magnesium titanium oxide MgTiO₃ (C2/c)
functional: DFT-PBEsol
Ti-site bond length averaged over the 4 nearest neighbours: 1.826 Å

yttrium scandium titanium oxide YScTi₂O₆ (P2₁/c)
functional: DFT-PBEsol
Ti-site bond length averaged over the 4 nearest neighbours: 2.016 Å

TiCSi₂O₈ (C2)
functional: DFT-PBE
Ti-site bond length averaged over the 4 nearest neighbours: 1.819 Å

tantalum titanium nitride TaTiN₂ (Cm)
functional: DFT (r2SCAN)
Ti-site bond length averaged over the 4 nearest neighbours: 2.002 Å

TiSi₃O₈ (C2)
functional: DFT-PBE
Ti-site bond length averaged over the 4 nearest neighbours: 1.814 Å

magnesium zinc titanium oxide MgZnTi₂O₆ (C2/c)
functional: DFT (r2SCAN)
Ti-site bond length averaged over the 4 nearest neighbours: 1.834 Å

Ti2SiN4 (Cc)
functional: DFT-PBEsol
Ti-site bond length averaged over the 4 nearest neighbours: 1.929 Å

TiSiO₄ (P6₃), same cell size and shape as GeSiO₄
functional: DFT-PBE
remark: doubtful
Ti-site bond length averaged over the 4 nearest neighbours: 1.800 Å

SnGeTi₄O₁₂ (C2)
functional: DFT-PBEsol
Ti-site bond length averaged over the 4 nearest neighbours: 1.806 Å

TiO2 (C2/c)
functional: DFT-PBE
Ti-site bond length averaged over the 4 nearest neighbours: 1.820 Å

TiSi2O6 (C222)
functional: DFT-PBE
remark: doubtful
Ti-site bond length averaged over the 4 nearest neighbours: 1.815 Å

Sc₂GeTiO₇ (Cm)
functional: DFT (r2SCAN)
Ti-site bond length averaged over the 4 nearest neighbours: 1.832 Å